Computed values

IrMo$_{2}$VZr$_{2}$ [Cmcm, orthorhombic] by GGA-PBEsol → density of states within about 0.4 eV of the Fermi energy 0.834 states/eV per atom, excess enthalpy over a mechanical mixture of P63/mmc Zr$_{2}$V$_{3}$Ir and P63/mmc Zr$_{2}$Mo$_{3}$Ir -19.28 meV per atom
CuGaGe(110) [F-43m, cubic], 8.2 Å thick film by HSE → computed band gap 0.00 eV
MoNi$_{2}$ [P6/mmm, hexagonal], Fe$_{\mathrm{Ni}}$ defect, site fraction 1/24 by GGA-PBEsol → unit-cell parameter a 4.055 Å, c 2.506 Å, ⟨d⟩ from the doped site to its 11 NNs 2.555 Å, relative change in volume per atom 0.368 %
FOP [P2$_{1}$, monoclinic], V$_{\mathrm{O}}^{0}$ defect, 36-site supercell, all Δμ = 0 relative to the elemental phases by SevenNet-l3i5 (machine-learned potential) (remark: doubtful: it includes the strain energy of another functional's geometry) → energy of formation 3.81 eV